Calculated properties

a free-standing (001) film of 2 cation layers cut from tetragonal (P42/nmc) HfO2, indexed on a 3.6 × 3.6 × 5.2 Å cell, with 2 × (O replaced by 2 F) on each face per 25 Å² cell; LDA on r2SCAN+rVV10 geometries (remark: not checked against measurements; the film left that phase as it relaxed, and what it became depends on the search); area-normalized excess energy ΔE/2A (average of both faces, relative to the crystal and free HF and H2O at 0 K) -1.490 J/m2; total energy referenced to the monoclinic (P21/c) bulk crystal and isolated HF and H2O at T = 0 K -1067.8 meV per cation; unsigned vacuum potential jump ΔV_vac between opposite faces 0.00 eV
single Co adatom on the Al(111) surface; r2SCAN+rVV10 (remark: functionals disagree on its spin); d_min(adatom–Al) at the lowest-energy adsorption site 2.38 angstrom; had at the global-minimum site (zero at the clean surface's outermost atom) 1.64 angstrom; absolute Hirshfeld spin moment of the adatom at its most stable site 1.95 Bohr magnetons
a-Si3N4 with 4.3 NH2/nm² and 4.3 NH/nm², reaction Ru(tmm)(CO)3 → Ru(tmm)(CO)2* + CO (Ru(tmm)(CO)3 = tricarbonyl(trimethylenemethane)ruthenium), 1.16 nm² cell; optB88-vdW//r2SCAN+rVV10 (remark: not checked against measurements; its edge-sharing tetrahedra may be unusually reactive; one patch of a glass that a learned potential made; the slab has a lower form); reaction energy before product desorption, relative to the separated reactants 0.00 eV; reaction energy including product desorption, relative to the separated reactants 0.27 eV; byproduct desorption energy, E_des 0.27 eV
indium gallium zinc oxide in P2/m, #10, Al_{Zn}–V_{Zn}, Ga and Zn ordered in rows, charge 0, spin 1/2, about C1 symmetry; r2SCAN on HSE06 geometries (remark: this charge is never the stable one); total spin population on the Al atoms 0.00 electrons; total spin population on the Ga atoms -0.02 electrons; total spin population on the In atoms 0.00 electrons; total spin population on the O atoms 1.00 electrons; total spin population on the Zn atoms 0.02 electrons
the reaction Si3H8* + Br* → SiH3SiH2SiH2* + HBr* on Si-terminated tetragonal WSi2(112); rev-vdW-DF2; length of the breaking Si-H bond in the transition state 1.80 angstrom; forming H-Br bond distance at the TS 1.86 angstrom; TS imaginary mode frequency with a frozen slab (absolute value) 629 cm^-1; net charge on the adsorbate at the saddle point (Bader partitioning) -0.37 e; change in forward activation energy on including zero-point energy -0.10 eV
antipolar orthorhombic (Pbca) ZrO2 with La on 3.12% of the cation sites and Ta on 3.12% of the cation sites, stress-free, one quasi-random Zr30LaTaO64 cell; r2SCAN+rVV10 (remark: not checked against measurements); calculated energy gap (counting any defect levels) 4.07 eV
an O vacancy near the interface of amorphous SiO2 on amorphous InGaZnO4, 5.6 Å into the amorphous SiO2 from interface 1; DFT-HSE06 (remark: one site in one model; shallow levels aren't counted); equilibrium charge state over the entire bandgap of amorphous InGaZnO4 2 e
heavily boron-doped germanium (Fd-3m, 3.12% of sites substituted, 1.4×10²¹ cm⁻³), periodic array of neutral dopants, at the undoped r2SCAN lattice, no spin-orbit coupling, conduction band edge taken at L; DFT-r2SCAN (remark: not checked against measurements); ratio of doped to pristine band group velocity at the Fermi level, with supercell folding corrected for 0.98; fraction of spectral weight remaining in the unfolded band at the Fermi surface (FS) 98 %; boron admixture in the band at the Fermi energy 2.3 %; host band weight on the substitution site before doping (at the Fermi surface) 3.1 %
gas-phase bond fission of AlCl2(AsH3) yielding AlCl(AsH3) + Cl; CCSD(T)//ωB97X-D3(BJ) (remark: not checked against measurements); energy required to break the bond at T = 0 K 3.30 eV
Ru(0001) (clean surface), reaction Hf(NEtMe)4 → C12H31HfN4* + H* (by C-H scission; Hf(NEtMe)4 = tetrakis(ethylmethylamido)hafnium) at a full inhibitor layer of (dimethylamino)trimethylsilane (bound by SiMe3(NMe2) → SiC5H14N* + ½ H2; 1.9 per nm²), less one molecule per cell,, 1.57 nm² cell; rev-vdW-DF2//r2SCAN+rVV10 (remark: not checked against measurements; the inhibitors move aside, over an unknown barrier); reaction energy before product desorption, relative to the separated reactants -2.53 eV
bare Ir(111), C atom (bonded to H and C, and to 2 Ir of the surface; one of 2 alike) of intact adsorbed C2H2, coverage 0.98 per nm²; RPBE ΔSCF on r2SCAN+rVV10 geometries; Fermi-referenced C 1s XPS binding energy calibrated to a single measured peak 283.74 eV
decomposition of chemisorbed or physisorbed AlClF to surface-bound AlF and Cl on Al/Rh-terminated RhAl(110); rev-vdW-DF2; length of the breaking Al-Cl bond in the transition state 2.68 angstrom; TS imaginary mode frequency with a frozen slab (absolute value) 90 cm^-1; net charge on the adsorbate at the saddle point (Bader partitioning) 0.30 e; change in forward activation energy on including zero-point energy -0.02 eV
adsorbate-free Co(0001) surface, ordered monolayer of the alkyne C10H18 (R-C≡CH → RCC* + ½ H2, R = octyl), 3.81 molecules per nm², 1 per cell; BEEF-vdW on rev-vdW-DF2 geometries (remark: this kind of calculation missed its lab check; such changes were mostly too negative); ΔWF upon coating -1.07 eV
P21/c HfO2 with 6.25% of the cations replaced by Ti, stress-free, one quasi-random Hf30Ti2O64 cell; r2SCAN+rVV10 (remark: not checked against measurements); polycrystalline bulk modulus in the Hill approximation 190 GPa; Hill-averaged shear modulus 102 GPa
gas-phase reaction Ru(CO)4(py) → Ru(CO)4 + pyridine, py: pyridine; ωB97M-V//PBE0-D3(BJ) (remark: this method missed its lab check); bond dissociation enthalpy (BDE) at 298 K 102.0 kJ mol⁻¹; Gibbs free energy of reaction at 298 K and 1 bar 54 kJ mol⁻¹; Gibbs free energy of reaction at 500 K and 1 bar 20 kJ mol⁻¹; Gibbs free energy of reaction at 700 K and 1 bar -15 kJ mol⁻¹
α-cristobalite SiO2(101) with 4.9 single Si-OH groups per nm², reaction O-SiH3* + N2O → O-SiH2(OH)* + N2 (oxidant's insertion; following O-H* + SiH3(NiPr2) → O-SiH3* + HNiPr2; the grafted Si is bonded to one O of the surface), 1.63 nm² cell; transition-state theory on ωB97M-V//r2SCAN+rVV10 (remark: not checked against measurements); decadic logarithm of the rate per available site in 1/s, from the gas phase over the barrier, at 1 Torr and 100 °C -21.0; decadic logarithm of the rate per available site in 1/s, from the gas phase over the barrier, at 1 Torr and 200 °C -15.8; decadic logarithm of the rate per available site in 1/s, from the gas phase over the barrier, at 1 Torr and 300 °C -12.4; decadic logarithm of the rate per available site in 1/s, from the gas phase over the barrier, at 1 Torr and 400 °C -10.0; log10 of the rate constant in s⁻¹ from the adsorbed state at 100 °C -15.0; log10 of the rate constant in s⁻¹ from the adsorbed state at 200 °C -9.2
P-4m2 Si3Ge doped with 1.5×10²¹ cm⁻³ In (12.5% of the Ge sites), ordered alloy, periodic array of neutral dopants, at the undoped r2SCAN lattice, no spin-orbit coupling; LAK on r2SCAN geometries (remark: not checked against measurements); change in VBM energy due to doping, with the host atom cores as reference 0.312 eV; spectral weight retained by the valence band edge 84 %; In character of the VBM 11 %; energy shift of the bottom of the conduction band on doping, with the cores of the host atoms lined up 0.114 eV; band-unfolding weight of the CBM state 96 %; percentage contribution of indium to the conduction band minimum (CBM) 4.9 %
W(110) (clean surface), reaction [C2H3O2]* + Mo(MeCp)(CO)2(NO) → [C2H3O2]Mo(MeCp)(CO)(NO)* + CO (Mo(MeCp)(CO)2(NO) = dicarbonyl(methylcyclopentadienyl)(nitrosyl)molybdenum) at a full inhibitor layer of acetic acid (bound by AcOH → C2H3O2* + ½ H2; 7.4 per nm²), less one molecule per cell,, 1.48 nm² cell; r2SCAN+rVV10 (remark: not checked against measurements); reaction energy before product desorption, relative to the separated reactants 1.34 eV; reaction energy including product desorption, relative to the separated reactants 1.46 eV
aqueous acid–base equilibrium [WO2F(OH)(H2O)2] ⇌ H⁺ + [WO2F(OH)2(H2O)]⁻; ωB97M-V/C-PCM//B3LYP-D4 with no outer waters and a literature proton hydration energy (remark: the same calculation in ωB97M-V/SMD missed its lab check); −log Ka at 25 °C -0.2
amorphous indium zinc oxide with an atomic In:Zn ratio of 1:3, In atom (bonded to 6 O; 3.67 Å from the defect) at an O vacancy (charge 0; the missing O was bonded to 2 In and 2 Zn; nearest metals Zn at 1.5 Å, In at 1.9 Å, In at 2.4 Å, Zn at 2.6 Å and Zn at 3.0 Å); DFT-r2SCAN (remark: not checked against measurements; a learned potential made the glass; it may ionize in a larger cell; includes a lasting rearrangement of the glass; with the core hole its sign may differ); initial-state ΔBE(In 1s) vs. the In mean in the defect-free film 0.31 eV; ΔEB(In 1s, initial state) with respect to the same site in the defect-free cell -0.03 eV
ordered In0.125Al0.875N in Cm, #8, P_{i}, an ordered alloy; DD-RSH-CAM; shortest P–N separation, defect charge +3 1.63 angstrom; shortest P–N separation, defect charge +1 1.58 angstrom; shortest P–N separation, defect charge 0 1.63 angstrom; shortest P–N separation, defect charge -1 1.71 angstrom
wurtzite GaN with Sc on 50% of the cation sites, (0001) film at 0% biaxial strain, one quasi-random Ga24Sc24N48 cell; DFT-r2SCAN (remark: not checked against measurements); low-frequency dielectric constant for E ⊥ c, clamped cell 11.15; εzz (static, z ∥ c) at constant strain 15.33
Cl at the Σ5 (310)[001] symmetric tilt grain boundary in bcc Mo, one solute atom per 0.78 nm²; DFT-r2SCAN (remark: only its sign was checked against measurements); ΔW_sep per solute atom (Rice-Wang), solute at the most stable site of either fracture surface, negative for embrittlement -4.77 eV; Δ(2γ_int), solute at its most stable site on either fracture surface -0.97 J/m2
ligand redistribution MoF6(g) + Zn(C2H5)2(g) → Mo(C2H5)F5(g) + Zn(C2H5)F(g); transition-state theory with Eckart tunneling on PW6B95-D3(BJ)//ωB97X-D3(BJ) (remark: not checked against measurements); log10(k∞/cm³ molecule⁻¹ s⁻¹) at 100 °C -18.7; log10(k∞/cm³ molecule⁻¹ s⁻¹) at 200 °C -18.0; log10(k∞/cm³ molecule⁻¹ s⁻¹) at 300 °C -17.5; log10(k∞/cm³ molecule⁻¹ s⁻¹) at 400 °C -17.2
Os in P63/mmc, Ga on Os's site at the I2 stacking fault on (0001); DFT-r2SCAN; gallium Bader net charge at the nearest site to the fault plane 0.60 e; nearest-neighbor distance of Ga on the site nearest the fault plane 2.746 angstrom; net atomic charge of Ga from Bader analysis, far from the fault 0.65 e; nearest-neighbor distance of Ga far from the fault 2.702 angstrom; relaxation volume at a bulk-like site far from the fault plane 0.6 Å^3
TiN(111), with a full layer of O in the places of the next N, and H on one O in three, carrying the product of O-H* + MoO2Cl2 → O-MoO2Cl* + HCl, reaction MoO2Cl* + H2 → (MoO2Cl·H2)* (with its H-H bond parted), 0.93 nm² cell; r2SCAN+rVV10 (remark: not checked against measurements; other bonds change too); saddle-point energy relative to the isolated reactants 1.78 eV; highest energy barrier from a minimum lying on the path itself 1.97 eV; E(adsorbed products) − E(separated reactants), with the surface annealed -1.60 eV
SrHfO3 (perovskite, 8 f.u.) with Ta-for-Hf substitution (×2) and Sr vacancy (×1), lowest arrangement found, stress-free, space group P1, pseudocubic axes a ≤ b ≤ c; DFT-PBEsol (remark: the same calculation in r2SCAN+rVV10 missed its lab check; the cell is polar, so this may be a frozen ferroelectric's response); soft-mode frequency (E ∥ a) 187 cm^-1; wavenumber of the soft transverse optical phonon polarised along b 90 cm^-1; soft-mode frequency along the c axis 199 cm^-1; soft-mode fraction of the ionic dielectric constant along a 0.19; soft-mode fraction of the ionic dielectric tensor component ε_ion,bb 0.15; ratio of the soft-mode dielectric strength to the ionic permittivity along c 0.11
gas-phase reaction HfI4 + Si(OCH3)(OSiH3)3 → Hf(OSi(OSiH3)3)I3 + CH3I, second reactant: a molecular model of a methoxy group; surface modeled: silica; r2SCAN-D4//ωB97X-D3(BJ) (remark: not checked against measurements); molar reaction enthalpy ΔrH at T = 298 K -71.5 kJ mol⁻¹
polar Pca2₁ ZrO2 containing Y on 6.25% of cation sites together with compensating O-site vacancies on 1.56% of O sites, (001) film at -2% biaxial strain, one quasi-random Zr30Y2O63 cell, uniform polarization reversal through the tetragonal structure; r2SCAN+rVV10 (remark: this method missed its lab check; real films switch at far lower fields); intrinsic coercive field for forward switching, from the steepest slope of the energy path 7.6 MV/cm; intrinsic Ec from the steepest slope of the path (backward) 7.0 MV/cm
dimerized Si(100) (2×1) with a monolayer of H, one on each dimer atom, C atom (in C4H10Al; bonded to 2 H, C and Al; one of 2 alike) of the adsorbed product of the step Si-H* + AlEt3 → Si-AlEt2* + C2H6, coverage 0.85 per nm²; r2SCAN+rVV10 (remark: the product may have lower forms); r(C-H) 1.10 angstrom; interatomic distance between bonded C atoms 1.53 angstrom; r(C-Al) 1.96 angstrom; height z (z = 0 at the top heavy atom of the adsorbate-free surface) 2.6 angstrom
wurtzite zinc monoxide, Fe_{Zn}, charge +1, 5 unpaired electrons, no free-carrier scattering, 1e20 defects/cm³, averaged over directions; PBEsol (partly with r2SCAN force constants) + T-matrix and Boltzmann transport (remark: the same calculation in r2SCAN missed its lab check on dopants that give free carriers; the defect's scattering is probably a little low; leaves out scattering by the defect's spin or reorientation); lattice contribution to the thermal conductivity at 200 K 71.6 W/mK; lattice contribution to the thermal conductivity at 400 K 30.2 W/mK; lattice contribution to the thermal conductivity at 600 K 18.1 W/mK
SiFCH3 adsorbate on Si-terminated RhSi(011) with the MnP structure (lattice axes b < a < c); optB88-vdW//rev-vdW-DF2 (remark: the same calculation in rev-vdW-DF2 missed its lab check); energy of formation from CH4(g), SiH4(g), HF(g) and H2(g) -2.15 eV